According to LAK + Boltzmann transport with a constant mean free path, Pd5TlSe (P4/mmm, tetragonal) (r2SCAN structure) (remark: the same calculation in r2SCAN missed its lab check) has an apparent carrier density from the size of the mean Hall coefficient at 295 K of 1.29 ×10²² cm⁻³ and a Hall mobility at 295 K per nm of mean free path of 2.31 cm²/(V s).
According to r2SCAN+rVV10, a free-standing (001) slab of tetragonal (P42/nmc) ZrO2 with 6 cation layers (indexed on a 3.6 × 3.6 × 5.2 Å cell, with 1 × (O replaced by 2 Cl) on each face per 26 Å² cell) (remark: not checked against measurements; it may have no barrier to the lower form; only metastable) has a polar displacement of the cations relative to the anions in the film's middle (in-plane magnitude) of 0.077 Å and a polar displacement of the cations relative to the anions in the film's middle (out-of-plane magnitude) of 0.000 Å.
At the r2SCAN+rVV10 level, MoCl5 adsorbed on a full inhibitor layer of ethanol (bound by EtOH + OH* → C2H5O* + H2O; 5.9 per nm²), less one molecule per cell, on a-HfO2 with an OH site density of 6.7 sites/nm² (1.19 nm² cell) (remark: not checked against measurements; its electronic state is in doubt; one patch of a glass that a learned potential made; the adsorbed precursor has a lower state, perhaps behind a barrier) shows a molecular adsorption energy (negative if bound) of -0.70 eV.
At the HSE06 ΔSCF on r2SCAN geometries level, a Zn atom (neighbours O at 1.92, 1.92, 2.02 and 2.09 Å; nearest metal Zn at 2.98 Å; 2.65 Å from the defect) at interstitial H (charge +1; as a hydroxyl; nearest metals In at 2.6 Å, Zn at 2.7 Å, In at 2.7 Å, In at 2.7 Å and In at 2.8 Å) in non-crystalline In–Ga–Zn oxide with [In]:[Ga]:[Zn] = 2:1:2 (remark: not checked against measurements; a learned potential made the glass; without the cell's charged background, about 0.2 eV higher per unit of positive charge) shows a core-level Zn 2p binding-energy shift (relative to its element's mean in the defect-free film) of 0.18 eV.
According to PBEsol (partly with r2SCAN force constants) + T-matrix and Boltzmann transport, C on Ga's site in zinc-blende GaAs (F-43m) (charge -1, no free-carrier scattering, 1e20 defects/cm³) (remark: the same calculation in r2SCAN missed its lab check on dopants that give free carriers; from a small supercell, whose images affect the defect strongly; the force constants are rough) has a mean phonon-defect scattering rate from the mass change alone (0.5 THz) of 0.0090 ns⁻¹, a mean phonon-defect scattering rate from the mass change alone (1 THz) of 0.16 ns⁻¹, a mean phonon-defect scattering rate from the mass change alone (1.5 THz) of 1.2 ns⁻¹, a mean phonon-defect scattering rate from the mass change alone (2 THz) of 6.3 ns⁻¹, a mean phonon-defect scattering rate from the mass change alone (3 THz) of 37 ns⁻¹ and a mean phonon-defect scattering rate from the mass change alone (4 THz) of 8.1 ns⁻¹.
At the TASK on r2SCAN+rVV10 geometries level, WZ AlN(0001) between Zr-terminated ZrB2(0001) plates with no voltage across them (8 cation planes thick, AlB2-type ZrB2 strained to fit the film, abrupt single-domain model) (remark: not checked against measurements) shows an out-of-plane electric field in the film (negative if it opposes the polarization) of 13.0 MV/cm.
According to rev-vdW-DF2, POF3 adsorbed on Ru(0001) (remark: some starts fell apart, so it may be short-lived) has a zero-point energy change on adsorption of -0.04 eV, a net Bader charge on the adsorbate of -0.83 e, a work function change on adsorption (one adsorbate per 1.02 nm²) of 0.64 eV and a highest harmonic wavenumber of the adsorbate of 826 cm-1.
At the a collision-limit estimate on PBE0-D3(BJ) level, the gas-phase reaction TiCpF3 → TiCpF2 + F (remark: not checked against measurements) shows a log10 of an upper bound on the high-pressure rate constant in s⁻¹ (200 °C) of -36.8, a log10 of an upper bound on the high-pressure rate constant in s⁻¹ (300 °C) of -27.1 and a log10 of an upper bound on the high-pressure rate constant in s⁻¹ (400 °C) of -20.4.
At the harmonic transition-state theory on RPBE//rev-vdW-DF2 level, the reaction Al(Me-amd)(C2H5)* → Al(Me-amd)* + C2H5* on Al-terminated RuAl(100) (Me-amd: N,N'-dimethylacetamidinate) shows a log10 of the forward rate constant in s⁻¹ (200 °C) of -0.2, a log10 of the forward rate constant in s⁻¹ (300 °C) of 2.2, a log10 of the forward rate constant in s⁻¹ (400 °C) of 3.9 and a log10 of the backward rate constant in s⁻¹ (300 °C, per site at unit coverages) of 5.1.
At the r2SCAN-D4//ωB97X-D3(BJ) level, the gas-phase dissociative ionization e⁻ + GaMe(NHtBu) → Ga(NHtBu)⁺ + CH3 + 2 e⁻ (remark: not checked against measurements) shows a thermochemical threshold energy at 0 K of 8.70 eV.
According to ωB97M-V//r2SCAN+rVV10, the etch step (*Si)GeHCl2 → *SiCl + GeHCl(g) (GeHCl leaving) on Si(111) with one H bonded to every outermost Si atom (1.15 nm² cell) (remark: not checked against measurements) has a reaction energy (to the adsorbed products, before desorption) of 0.84 eV.
According to rev-vdW-DF2, Rh(EtCp)(cod) adsorbed on Rh(111) precovered with 1.3 (EtCp) per nm² (1.57 nm² cell, cod: 1,5-cyclooctadiene) (remark: this method missed its lab check on clean surfaces) has an adsorption energy (negative if bound) of -1.28 eV and a change in adsorption energy from the clean surface (positive if weaker) of 0.28 eV.
At the HSE06 hybrid DFT level, near-interfacial V_O in an amorphous HfO2/In2O3 bilayer, both layers amorphous (6.5 Å into the amorphous In2O3 from interface 1, at a site bonded to 4 In) (remark: one site in one model; shallow levels aren't counted; a lower structure may be missing) shows a stable charge across the gap of amorphous In2O3 of 2 e.
At the rev-vdW-DF2 level, the Ir(111) surface step *Ir(acac)2 → *Ir(CH3C(O)CC(CH3)O)(acac) + *H (acac: acetylacetonate) (remark: this method missed its lab check) shows an activation barrier from the adsorbed reactant of 0.57 eV.
At the r2SCAN+rVV10 level, a (001) superlattice of rutile TiO2 and HfO2 (1 and 1 cation planes in turn, stress-free, space group Cmm2, the ideal rutile cell's axes a ≤ b) (remark: not checked against measurements; undoped rutile TiO2 comes out much too soft) shows a mean polar displacement of Ti along a of 0.000 Å, a mean polar displacement of Ti along b of 0.000 Å and a mean polar displacement of Ti along c of 0.209 Å.
At the DD-RSH-CAM (Thomas-Fermi range) level, amorphous oxide of indium, gallium and zinc, metal atomic ratio 2:2:1 (remark: a learned potential made the glass; this method's gaps are too wide, to judge by measurements; larger cells give narrower gaps) shows a calculated gap with tail states of 4.27 eV.
At the B2GP-PLYP-D3(BJ)//ωB97X-D3(BJ) level, gaseous Ru(NH2)2 (name: diamidoruthenium) (remark: not checked against measurements; a ground state's spin is unsure) shows a vertical ionization energy of 7.43 eV and an adiabatic ionization energy of 7.19 eV.
At the PBE0-D3(BJ)//ωB97X-D3(BJ) level, the gas-phase dissociative electron attachment e⁻ + SiBr(OMe) → SiBr⁻ + OCH3 (remark: not checked against measurements) shows a thermochemical threshold energy at 0 K of 3.10 eV.
At the harmonic transition-state theory on RPBE//rev-vdW-DF2 level, the reaction HCO* → CO* + H* on Al/Co-terminated CoAl(110) (remark: the saddle is mainly another motion than the bond's breaking) shows a log10 of the forward rate constant in s⁻¹ (200 °C) of 7.9, a log10 of the forward rate constant in s⁻¹ (300 °C) of 8.9, a log10 of the forward rate constant in s⁻¹ (400 °C) of 9.5 and a log10 of the backward rate constant in s⁻¹ (300 °C, per site at unit coverages) of -5.3.
According to PBE0-D3(BJ)/SMD//B3LYP-D4 with no outer waters, the aqueous conversion of [Fe(CN)2(H2O)4] (octahedral, quintet, ligand bound by 2 C) to [Fe(CN)2(H2O)3] (trigonal bipyramidal, quintet, ligand bound by 2 C) (balanced by liquid water; ligand, in any protonation state: cyanide) (remark: not checked against measurements) has a standard Gibbs energy change at 25 °C of -8.5 kJ/mol.
At the RPBE//r2SCAN+rVV10 level, the etch step SF6(g) → 2 F (each on 1 Al) + SF4 (on 1 Ni), where the SF4 is held only through its F, with no bond from its S to the surface (SF6 breaking its S-F bond) on NiAl(110) at zero adsorbate coverage (0.92 nm² cell) (remark: not checked against measurements) shows an adsorption energy before reaction (negative if bound) of 0.09 eV and a reaction energy (from the separated reactants to the product) of -2.91 eV.
According to DFT (PBEsol), TiO2:Dy (rutile, 2 Dy_Ti + 1 V_O in 12 f.u.) (lowest arrangement found, stress-free, space group P1, the ideal rutile cell's axes a ≤ b) (remark: the same calculation in PBEsol on the r2SCAN+rVV10 structure missed its lab check; the rutile cell is partly reconstructed; the rutile cell can't hold a distortion that may lower it) has an optical permittivity along a of 5.77, an optical permittivity along b of 5.82 and an optical permittivity along c of 6.46.
At the r2SCAN meta-GGA level, an O atom (bonded to 3 In and 1 Ga; 3.03 Å from the defect) at an O vacancy (charge +2; the missing O was bonded to 3 In and 1 Ga; nearest metals In at 2.4 Å, In at 2.6 Å, Ga at 2.7 Å, In at 3.0 Å and Zn at 3.6 Å) in amorphous InGaZnO4 with a low mass density of 4.75 g cm⁻³ (remark: not checked against measurements; a learned potential made the glass; the structure isn't a minimum in HSE06; includes a lasting rearrangement of the glass; without the cell's charged background, about 0.2 eV higher per unit of positive charge; with the core hole its sign may differ) shows an initial-state O 1s binding-energy shift (relative to its element's mean in the defect-free film) of 0.93 eV and an initial-state O 1s binding-energy shift (relative to the same atom without the defect) of 0.52 eV.
According to CCSD(T)//ωB97X-D3(BJ), the gas-phase dissociative electron attachment e⁻ + C6H5Cl → C6H4Cl (SMILES Clc1[c]cccc1) + H⁻ (parent molecule: chlorobenzene) (remark: not checked against measurements) has a thermochemical threshold energy at 0 K of 4.16 eV.